Simulation summary

Compound & Space group & Functional & Result \\
\hline
hexagonal SnNiY & No. 189 & r2SCAN & mean Bader charge (Y) 1.60 e; mean Bader charge (Ni) -1.05 e; mean Bader charge (Sn) -0.55 e \\
NaLuO2 & R-3m & r2SCAN & mean Bader charge (Na) 0.86 e; mean Bader charge (Lu) 2.12 e; mean Bader charge (O) -1.49 e \\
hexagonal GaAu2La & No. 194 & r2SCAN & mean Bader charge (La) 1.68 e; mean Bader charge (Au) -0.96 e; mean Bader charge (Ga) 0.25 e \\
hexagonal Pd2Si3 & No. 194 & r2SCAN & mean Bader charge (Pd) -0.86 e; mean Bader charge (Si) 0.57 e \\
orthorhombic Ga5Cu3Ca2 & No. 72 & r2SCAN & mean Bader charge (Ca) 1.39 e; mean Bader charge (Cu) -0.53 e; mean Bader charge (Ga) -0.24 e \\
La2Ru2Al & Cmce & r2SCAN & mean Bader charge (La) 1.17 e; mean Bader charge (Ru) -1.79 e; mean Bader charge (Al) 1.24 e \\
LaPd2Sn2 & P4/nmm & r2SCAN & mean Bader charge (La) 1.60 e; mean Bader charge (Pd) -0.93 e; mean Bader charge (Sn) 0.12 e \\
tetragonal Co2NbSc & No. 123 & r2SCAN & mean Bader charge (Sc) 1.46 e; mean Bader charge (Nb) 0.88 e; mean Bader charge (Co) -1.17 e \\